Calculated properties

| Crystal | System | Theory | Remark | ΔE_sol (reactant α-cristobalite, product m-HfO₂) [eV per Si] |
|---|---|---|---|---|
| free-standing Hf₀.₅Zr₀.₅O₂ slab (parent phase: tetragonal P42/nmc, orientation: (101), cation layers: 6) | indexed on a 3.6 × 3.6 × 5.2 Å cell, Hf and Zr in alternate planes, with 2 H2O taken up on each face, doped with 1 Si for Hf per 45 Å² cell, dopants in the second cation layer at the face with the higher vacuum level before doping | one-shot HSE06 on r²SCAN+rVV10 orbitals and geometries | not checked against measurements | 0.717 |